| compound | theory | remark | result |
|---|---|---|---|
| V_O in a-In-Ga-Zn-O (In:Ga:Zn = 5:1:6) | DD-PBE0 | a learned potential made the glass; not checked against measurements | standard deviation over samples of the long-range migration barrier from the deepest site, charge +2 0.19 eV |
| interstitial H in amorphous Ga2O3 | HISS | a learned potential made the glass; the activation energy is too high, to judge by measurements | standard deviation over samples of the long-range migration barrier from the deepest site, charge +1 0.15 eV |
| interstitial H in amorphous InGaZnO4 of low density (5.24 g/cm³) | HSE06 (relaxed in HSE06) | a learned potential made the glass; the activation energy is too high, to judge by measurements | standard deviation over samples of the long-range migration barrier from the deepest site, charge +1 0.16 eV |
| interstitial H in amorphous In-Ga-Zn oxide (In:Ga:Zn = 1:1:4) | DD-PBE0 | a learned potential made the glass; the activation energy is too high, to judge by measurements | standard deviation over samples of the long-range migration barrier from the deepest site, charge +1 0.12 eV |
| interstitial hydrogen in amorphous indium gallium oxide (In:Ga = 1:5) | HSE06 (relaxed in HSE06) | a learned potential made the glass; the activation energy is too high, to judge by measurements | standard deviation over samples of the long-range migration barrier from the deepest site, charge +1 0.15 eV |
| interstitial H in amorphous In-Ga-Zn oxide (In:Ga:Zn = 3:1:1) | HISS | a learned potential made the glass; the activation energy is too high, to judge by measurements | standard deviation over samples of the long-range migration barrier from the deepest site, charge +1 0.17 eV |
| interstitial hydrogen in amorphous indium zinc oxide (In:Zn = 1:2) | DD-PBE0 | a learned potential made the glass; the activation energy is too high, to judge by measurements | standard deviation over samples of the long-range migration barrier from the deepest site, charge +1 0.12 eV |